Crystal; Space group; Theory; Result
monoclinic Ga₃Ni₄Ti₂; C2/m; r2SCAN; "Ni–Ga nearest-neighbor distance 2.42 angstrom; Ti–Ni nearest-neighbor distance 2.42 angstrom"
tetragonal Ir₂Sn₂Y; P4/nmm; r2SCAN; "Ir–Sn nearest-neighbor distance 2.55 angstrom; Y–Sn nearest-neighbor distance 3.32 angstrom"
RbTeSe; C2; r2SCAN+rVV10; "Te–Se nearest-neighbor distance 2.55 angstrom; Rb–Se nearest-neighbor distance 3.46 angstrom"
tetragonal AgCu₂La₅; I4/mcm; r2SCAN; "minimum Cu–Cu interatomic distance 2.54 angstrom; La–Cu nearest-neighbor distance 3.02 angstrom; La–Ag nearest-neighbor distance 3.29 angstrom"